| crystal | symmetry | method | result |
|---|---|---|---|
| rhombohedral Ba$_{12}$MgAu$_{7}$(4$\bar{1}$$\bar{3}$2) | R$\bar{3}$ | r2SCAN meta-GGA | workfunction 2.40 eV |
| MoSi | P213 | r2SCAN meta-GGA | average energy of a set of vacancies 2.26 eV |
| PdPt6Sb | Fm-3m | r2SCAN meta-GGA | formation energy -0.12 eV atom⁻¹ |
| cubic MoIr$_{3}$(110) | Pm$\bar{3}$m | r2SCAN meta-GGA | surface energy σ 2.97 J/m^2 |